DFT results

We ran r²SCAN on MgPd₅ [No. 65] ((001) plane strained biaxially by -1.2%) and found that its volume is 14.9 Å³ per atom. When Pt₄Al₃Ge [No. 6] is calculated with HSE06 (remark: doubtful: it relaxed to a cell whose proportions differ from the given one's by over 8%), the volume is 15.8 Å³ per atom.